DFT (r2SCAN) predicts that Ta2GeSi3 in No. 5 has a density of states N(E) averaged over approximately EF ± 0.4 eV of 0.261 states/eV per atom.

hybrid DFT (HSE06) predicts that KYS2(11-20) in No. 166 (slab thickness = 10.1 Å) has a valence band maximum below the vacuum level of 5.04 eV.

PBE+rVV10L predicts that PdAu in No. 166 has a density of states N(E) averaged over approximately EF ± 0.4 eV of 0.679 states/eV per atom.

DFT (PBE) gives a neutral missing As atom (site 4 of 4) in Al4PAs3 in No. 8 (32-atom host supercell, chemical potentials taken from the elemental phases) a defect formation energy of 3.95 eV.

DFT (r2SCAN) predicts that SrCu2Ga(11-20) in No. 166 (slab thickness = 6.3 Å) has a density of states N(E) averaged over approximately EF ± 0.2 eV of 0.631 states/eV per atom.

LDA (VWN) gives a free-standing 2D crystal of GeSb2Te4 in No. 160 (1 ML) a computed lowest direct bandgap of 0.538 eV.

DFT (PBEsol) gives Mg3Cd3Zn6Se4S8 in No. 8 a computed energy band gap of 1.38 eV.

HSE06@PBE gives Te2GeO6 in No. 14 a computed energy band gap of 5.12 eV.